Computed values

hydroxylated (101) face of α-cristobalite SiO<sub>2</sub> with 4.9 OH nm⁻² present as single silanols, band of the symmetric Mo-Cl stretch of Cl bonded to Mo (mixed with the skeletal bend at Mo bonded to two Cl, N and two O; one mode per cell) at the reacting site after the step O-MoOCl3* + NH3 → O-MoOCl2(NH2)* + HCl (earlier: MoOCl4 binds at O-H and loses Cl as HCl), A<sub>cell</sub> = 1.6 nm²; r2SCAN+rVV10 (remark: the product may have lower forms; less sure, as it couples to atoms that were held); proportion of the band due to the named motion: 52 %
In-Ga-O in the amorphous phase (In:Ga at. ratio 1:1), O atom (bonded to 1 In and 2 Ga; 3.93 Å from the defect) at an O vacancy holding one H (charge +1; as H on metal; the missing O was bonded to 1 In and 2 Ga; nearest metals Ga at 1.9 Å, In at 2.2 Å, Ga at 2.4 Å, Ga at 2.9 Å and Ga at 3.5 Å); r²SCAN (remark: not checked against measurements; a learned potential made the glass; without the cell's charged background, about 0.2 eV higher per unit of positive charge; with the core hole its sign may differ); initial-state contribution to the O 1s binding energy shift from the average over O atoms in the defect-free film: 0.12 eV; O 1s binding energy shift in the initial-state approximation, relative to the same atom without the defect: 0.07 eV
SiO<sub>2</sub> layer on the (1-100) surface of GaN, Si atom (bonded to 3 O at 1.61 to 1.66 Å and 1 Ga at 2.52 Å; 2.1 Å from the defect's centre; 1.1 Å into the amorphous SiO2 from the interface) at an N vacancy (charge -1; 0.6 Å into the GaN from the interface) in a stack; HSE06 (remark: one small model of the interface); ground-state IAO charge of Si: 1.43 e
single boron atom on the (110) face of rhodium; transition-state theory on RPBE with PBEsol's prefactor (remark: the same calculation in r2SCAN+rVV10 missed its lab check on barriers); jump rate per path along the easiest diffusion direction at 25 °C: 270000 s⁻¹; jump rate per path along the easiest diffusion direction at 100 °C: 9.2e+06 s⁻¹; jump rate per path along the easiest diffusion direction at 250 °C: 5.1e+08 s⁻¹; jump rate per path along the easiest diffusion direction at 400 °C: 4.8e+09 s⁻¹
Sr<sub>4</sub>Ti<sub>3</sub>O<sub>10</sub> in the Ruddlesden-Popper structure with 1 substitutional Ba on the Sr sublattice per 2-formula-unit cell, stress-free, space group Amm2, the ideal Ruddlesden-Popper cell's axes a ≤ b, single domain at 0 K and fixed strain; LDA (remark: the same calculation in r2SCAN+rVV10 missed its lab check; functionals disagree over twofold along one direction); min. principal dielectric constant (static): 36.5; middle principal value of the diagonalised static permittivity tensor: 220; ε<sub>static</sub> (largest eigenvalue): 234
amorphous 2:1:3 indium-gallium-zinc oxide, In atom (bonded to 6 O; to 5 O without the defect; 3.06 Å from the defect) at interstitial H (charge -1; as a hydroxyl; nearest metals Zn at 2.5 Å, In at 2.7 Å, Zn at 2.7 Å, Zn at 2.8 Å and In at 3.1 Å); LAK on r2SCAN geometries (remark: such values missed their lab check, which had only other elements; a learned potential made the glass; metals trap two of the electrons, and in HSE06 such forms are almost never as stable as charge +1; includes a lasting rearrangement of the glass); QCC C_Q for In-115: 289 MHz
bare CoSi2(111), ending in a Si-Co-Si trilayer, Co atom (bonded to 4 C and Co) of intact adsorbed Co2(CO)8, coverage 0.91 per nm²; RPBE ΔSCF on r2SCAN+rVV10 geometries (remark: its lab check passed, but had no case like this; its calibration, in a metal, may not carry over; at best metastable, as a reacted form is lower; a charge-transfer final state, so the main line may lie higher; less sure for a transition metal in a compound); Co 2p3/2 BE (vs. E<sub>F</sub>, one-point calibration to experiment): 780.41 eV
2×1-reconstructed Si(100) surface with each dimer atom capped by a single hydrogen atom, reaction Si-H* + TaCl5 → Si-Cl* + TaHCl4 (ligand's swap with surface hydrogen), lateral cell size 1.18 nm²; r2SCAN+rVV10 (remark: its k-points omit Γ, so the gap may be too wide); position of the reacted slab's lowest empty electronic state relative to E<sub>vac</sub> after release of any product gas: -3.78 eV
C-type Y<sub>2</sub>O<sub>3</sub>, Si replacing Y next to Hf replacing Y, charge state -2, C1 symmetry; PBEsol at r2SCAN's lattice; ⟨d(Si–O)⟩ over 2 O neighbors of the defect Si: 1.804 Å
monoclinic ZrO<sub>2</sub>(-111) hydroxylated to 4.5 bridged OH groups/nm², surface Zr atom (bonded to 6 O, and to Cl of the adsorbate; 1.5 Å below the adsorbate-free surface's top heavy atom; one of 2 alike) beside intact adsorbed HfCp2Cl2, surface coverage 0.75 nm⁻²; HSE06 ΔSCF on r2SCAN+rVV10 geometries (remark: its lab check passed, but had no case like this; partly dissociated, with a bond stretched by over 18%; at best metastable, as a reacted form is lower; a bond of the surface opens; less sure for a transition metal in a compound); Zr 3d5/2 chemical shift referenced to the substrate's own Zr 3d5/2 line: 0.10 eV
reaction Cu(hfac)2(g) + 2 Al(CH3)3(g) → Cu(s) + 2 Al(hfac)(CH3)2(g) + 2 CH3(g), hfac: hexafluoroacetylacetonate; r2SCAN+rVV10//rev-vdW-DF2 (remark: this method missed its lab check, putting depositions too far uphill); reaction energy without zero-point or thermal corrections: -1.66 eV; ΔG at 200 °C with each gas at 1 bar: -2.34 eV; ΔG at 300 °C with each gas at 1 bar: -2.46 eV; ΔG at 400 °C with each gas at 1 bar: -2.58 eV
SnO<sub>2</sub> (tetragonal, P42/mnm) with 4.17% Te occupancy of the Sn site (1.1×10²¹ cm⁻³), host at its undoped r2SCAN lattice constants, with an ordered array of neutral impurities; r²SCAN (remark: not checked against measurements); ⟨Δa/a⟩ expected on full cell relaxation: 0.260 %; c-axis lattice strain upon cell relaxation: 0.353 %; linear strain transverse to c on releasing the cell constraint: 0.214 %; doping-induced linear strain coefficient β (ε = βN): 2.26 Å^3; calculated lattice-strain contribution to the doping-induced band gap change: -0.094 eV
thermal ALD, Ru(hfac)2(CO)<sub>2</sub> → Al(CH<sub>3</sub>)<sub>3</sub>, Ru on Ru(0001), doses: 10 Pa for 2 s then 100 Pa for 10 s, with 5 s purges, hfac: hexafluoroacetylacetonate; a mean-field microkinetic model on RPBE//rev-vdW-DF2 (worse than guessing on published processes) (remark: this model missed its lab check; the model has no sink for the precursor's carbon, so any that stays limits growth; no growth of Ru, with solid C favoured; that may be false, as this functional puts deposition too far uphill; the co-reactant alone keeps depositing its own metal); net per-cycle Ru growth at 400 °C: 0.00 atoms/nm²
rock salt AlN with In on 8.33% of the cation sites and Lu on 8.33% of the cation sites, stress-free, one quasi-random Al40In4Lu4N48 cell; r2SCAN+rVV10; unit-cell volume per cation site: 18.19 Å^3
cleavage of the Si–Ge bond by HF in water for the Si(GeH<sub>3</sub>)(OH)<sub>2</sub>-GeH<sub>3</sub> cluster model of SiGe, extra explicit waters: 6, etchant: 1 M, mechanism: associative; PBE0-D3(BJ)/SMD//B3LYP-D4 (remark: this method missed its lab check; the change with temperature is unreliable; ωB97M-V's barriers for Ge and SiGe are far above those from measured etch rates); log10 of the reaction rate per bond in 1/s from the Eyring equation at 80 °C with 1 M etchant: 2.6
the product complex of the gas-phase ligand exchange Mo(CH3)3F3 + Al(CH3)3 → Mo(CH3)4F2 + Al(CH3)2F, singlet; ωB97X-D3(BJ); separation of the aluminum and fluorine atoms between which the reaction forms a bond: 1.80 Å; Mayer bond index of the Al-F bond that the reaction creates: 0.59